Calculated properties

Si3Ge2Sn (I-4m2), -3.6% uniaxial strain along [001]
functional: r2SCAN
lowest zone-center optical phonon frequency (negative if imaginary): 66.42 cm-1
directionally averaged lattice thermal conductivity κL at 300 K: 30.06 W m-1 K-1
lattice thermal conductivity perpendicular to the c axis at 300 K: 35.74 W m-1 K-1
average lattice thermal conductivity of the isotopically pure crystal at 300 K: 33.40 W m-1 K-1